Simulation summary

1. θ-CuAl2 (101)[010] symmetric tilt grain boundary with Cu replacing Al, 1.08 solute atoms per nm²: DFT-PBEsol (remark: not checked against measurements; a lower structure of the clean boundary exists) energy of segregation from the same kind of site in bulk CuAl2 to the most stable site (negative if bound) -0.54 eV